DFT results

Co$_{2}$Cu$_{5}$Ni (P2/m, No. 10)
functional: HSE06
remark: doubtful: the cell isn't fully relaxed
average volume per atom: 12 Å3/atom